{"formula": "CaPd₂Sb", "sg": "Pnma", "xc": "DFT-r2SCAN", "E_f [eV atom⁻¹]": -0.83}
{"formula": "BaGaBi₂", "sg": "Cccm", "xc": "r2SCAN+rVV10", "E_f [eV atom⁻¹]": -0.55}
{"formula": "Bi₂OsO₆", "sg": "C2/c", "xc": "DFT-r2SCAN", "E_f [eV atom⁻¹]": -1.24}
{"formula": "ZrTiIr", "sg": "Pnma", "xc": "DFT-r2SCAN", "E_f [eV atom⁻¹]": -0.81}
{"formula": "Nb₃Al₂O", "sg": "P4₁32", "xc": "DFT-r2SCAN", "E_f [eV atom⁻¹]": -0.96}
{"formula": "D03 V₃Ga", "case": "spin-paired calculation", "xc": "DFT-r2SCAN", "E_f [eV atom⁻¹]": -0.16}
{"formula": "RbAlF₄", "sg": "P4/mbm", "xc": "r2SCAN+rVV10", "E_f [eV atom⁻¹]": -3.70}
{"formula": "BaCr₂O₄", "sg": "Pmmn", "xc": "r2SCAN+U", "E_f [eV atom⁻¹]": -2.61}